crystal, system, method, remark, result
interstitial Ru in amorphous SiOCN containing 11% H, "charge state q = +3, electron chemical potential at midgap, average over the cells' most stable sites", r²SCAN, not checked against measurements; the glass is a bond-switching model, solution energy with respect to elemental bulk Ru 9.40 eV; solution energy relative to a free Ru atom 3.13 eV
bcc Mo, "Ni–vacancy pair (Ni_Mo–Vac_Mo), in the lowest-energy configuration along its migration path", r²SCAN, the same calculation in PBEsol missed its lab check, "diagonal component of the isotropic elastic dipole tensor, P11 = P22 = P33 (positive for lattice expansion) -16.7 eV"
a-SiO2 slab with 4.1 surface OH per nm², "reaction O-H* + Mo(C6H6)2 → O-Mo(C6H6)(C6H6·H)* at a full inhibitor layer of acetic acid (bound by AcOH + OH* → C2H3O2* + H2O; 3.4 per nm²), less one molecule per cell,, at a gas pressure of 10 Pa, in a 1.45 nm² simulation cell", transition-state theory on HSE06-D3(BJ)//r2SCAN+rVV10, not checked against measurements; an unconfirmed saddle; one patch of a glass that a learned potential made; the slab has a lower form; with estimated vibrations, "log10 of the first-order rate constant for reaction of the adsorbed species, in s⁻¹, at 250 °C -4.7"
amorphous In-Ga-Zn oxide (In:Ga:Zn = 5:1:6), "O atom (neighbours Zn at 2.05 Å (which has 4 O), In at 2.30 Å (5 O), In at 2.33 Å (5 O); H at 0.972 Å; 0.97 Å from the defect) at an O vacancy holding two H (charge +1; as one H on metal and a hydroxyl; the missing O was bonded to 2 In and 1 Ga; nearest metals Ga at 1.9 Å, In at 2.4 Å, In at 2.5 Å, Zn at 3.2 Å and Zn at 3.7 Å)", LAK on r2SCAN geometries, a learned potential made the glass; this form is never the stable one in HSE06, s contribution to the local spin moment in the PAW sphere 0.004 electrons; p-electron spin moment of the atom within its PAW sphere 0.047 electrons
isolated neutral Kr–Zr atom pair, lowest-energy spin-unrestricted solution found, scalar-relativistic Hartree-Fock, unlike r2SCAN's, 2M_S at R = 1.2 Å 6; 2M_S at R = 1.3 Å 2; 2M_S at R = 1.4 Å 2; 2M_S at R = 1.5 Å 2; 2M_S at R = 1.6 Å 2
low-density a-InGaZnO4 model with ρ = 4.75 g·cm⁻³, "O atom (bonded to 1 In, 1 Ga and 1 Zn at 1.82 to 2.08 Å), melt-quench model no. 4, without defects", r²SCAN, such values missed their lab check; a learned potential made the glass, ¹⁷O quadrupolar coupling constant C_Q 3.67 MHz; η (EFG) 0.64
"solid Ru(C9H12)(C10H8) (C9H12 has SMILES C1=CC2CC=CC(C1)C2, C10H8 has SMILES c1ccc2ccccc2c1)", "molecular solid, P-1, 2 f.u. per primitive cell", rev-vdW-DF2, -, average Ru–C bond length 2.229 Å; smallest intermolecular H–H separation 2.01 Å; closest intermolecular C···H contact 2.62 Å; smallest intermolecular C–C separation 3.42 Å
surface dissociation step HCO* + * → CO* + H* on Al/Ir-terminated IrAl(110), -, r2SCAN+rVV10//rev-vdW-DF2, the same calculation in rev-vdW-DF2 missed its lab check, activation energy from the adsorbed reactant 0.89 eV
"(Zn, Zr)-codoped w-GaN with Zn on 16.7% and Zr on 16.7% of cation sites", "σ = 0, single SQS configuration, Ga32Zn8Zr8N48", r²SCAN, the same calculation in r2SCAN+rVV10 missed its lab check, "ion-clamped dielectric constant perpendicular to c 6.08; electronic contribution-only relative permittivity ε∞,33, 3 ∥ c 6.24"
gaseous RhHCpCl(CO), -, ωB97X-D3(BJ), -, dipole moment μ 5.66 D
amorphous In-Ga-Zn-O (In:Ga:Zn = 1:1:2), "O atom (bonded to 1 In, 1 Ga and 2 Zn; 3.13 Å from the defect) at interstitial H (charge -1; as a hydroxyl; nearest metals Zn at 2.3 Å, Zn at 2.3 Å, Ga at 2.5 Å, Ga at 2.8 Å and In at 3.0 Å)", HSE06 on r2SCAN geometries, "such values missed their lab check; a learned potential made the glass; metals trap two of the electrons, and in HSE06 such forms are almost never as stable as charge +1", ¹⁷O quadrupolar coupling constant C_Q -2.11 MHz
the reaction SiCl2I2* → SiCl2I* + I* on Si-terminated Mo3Si(110), -, harmonic transition-state theory on r2SCAN+rVV10//rev-vdW-DF2, "the same calculation in rev-vdW-DF2 missed its lab check on barriers; the barrier may be too low, as DFT didn't follow the whole path; the saddle is mainly another motion than the bond's breaking", "log10 kf(200 °C) in s⁻¹ 10.1; log10 kf(300 °C) in s⁻¹ 10.5; log10 kf(400 °C) in s⁻¹ 10.9; log10(k_rev/s⁻¹) at 300 °C, per site at unit coverages 6.3; log10 of the fraction of gas-phase collisions with the surface that lead to reaction at 300 °C 0.0"